First-principles data

formula & symmetry & method & E_form [eV atom⁻¹] & experiment \\
\hline
monoclinic NiZr2As & P21/m & r2SCAN meta-GGA & -0.79 & - \\
orthorhombic cadmium(II) sulfate & Cmcm & r²SCAN+rVV10 & -1.58 & CdSO4 (Pmn21): formation enthalpy = -926.17 kJ/mol (298 K) \\
antiferroelectric sodium cyanide & - & r2SCAN meta-GGA & -0.29 & NaCN (Fm-3m): formation enthalpy = -91 kJ/mol \\
monoclinic Fe2NiLi2O5 & C2/c & r²SCAN+U & -1.80 & - \\